Calculated properties

Compound, Symmetry, System, Theory, Remark, Result
Mo₂CoB₂, "Immm, orthorhombic", -, PET-OMAD-S (machine-learned potential), without LO-TO splitting, top optical phonon 628 cm⁻¹
LaLuNb₂S₈, "I4̄, tetragonal", -, PET-OMAD-S (machine-learned potential), -, energy of formation -1.17 eV per atom
zirconium dialuminide, "P6/mmm, hexagonal", -4.5% uniaxial strain parallel to [11̄00], r2SCAN, without LO-TO splitting, top optical phonon 460 cm⁻¹
SrPdPt₂O₆, "Cmmm, orthorhombic", "(100)-plane biaxial strain: +4.5%, cell clamped out of plane", SevenNet-0 (machine-learned potential), without LO-TO splitting, top optical phonon 597 cm⁻¹
La₄Pt₄SbAs₃, "Imm2, orthorhombic", -, r2SCAN, doubtful: the cell and its end members may not have kept one structure, energy of mixing from LaPtAs and LaPtSb in the P63/mmc structure 9.219 meV/atom
GaAl₃As₂Sb₂, "P3m1, trigonal", sheared by +3.38% between the [0001] and [112̄0] axes, HSE06, -, theoretical band gap 0.40 eV
Hf₂WAl₃, "R3̄m, rhombohedral", -1.5% uniaxial strain parallel to [0001], HSE06, -, theoretical band gap 0.00 eV
LaSc₂Ga₃, "P4/mmm, tetragonal", -0.8% biaxial strain parallel to (001), rev-vdW-DF2, -, "density of states within about 0.2 eV of the Fermi level 0.511 states/eV per atom; energy relative to the unstrained cell 0.931 meV/atom; mean in-plane stress, positive in tension -0.767 GPa"
RuCu8, I4/mmm, -, PET-MAD-S 1.6 (machine-learned potential), -, lowest optical phonon at the zone centre (negative if imaginary) 132.7 cm⁻¹
Cu3Au-type MnPt₃, -, +1.6% biaxial strain parallel to (110), r2SCAN, without LO-TO splitting, top optical phonon 207 cm⁻¹
V₂Ni₂PtPd, "Pmm2, orthorhombic", -1.5% biaxial strain parallel to (100), AM05, -, volume 12.3 Å³ per atom
Ta₄ZrVN₆, "P6̄, hexagonal", -, PBEsol, -, bulk modulus 301 GPa
Cs₂ThCl₄I₂, "C2/m, monoclinic", -, r2SCAN, -, static permittivity 7.1
Mn₃BiI₃, "Pm, monoclinic", at the lattice parameters of Zn₃BiI₃, PBEsol, -, net moment 2.07 μB per atom
SrCa₃Sn₂O₈, "Pm, monoclinic", -, PBEsol+D3(BJ), -, energy of formation -2.72 eV per atom
In₄AlSb₅, "R3m, rhombohedral", -, HSE06, -, theoretical smallest direct gap 0.570 eV; hole mass (harmonic mean over directions) 0.081 m_e